Crystal; Symmetry; System; Theory; Calculated widest band gap in the vicinity of the Fermi level [eV]; Calculated energy separation between the highest filled and lowest empty states [eV]
Fr2TaSCl5; I4mm, no. 107; point defect Se_{Cl} (site 1 of 2), 1 out of 20; BEEF-vdW; 1.186; 0.000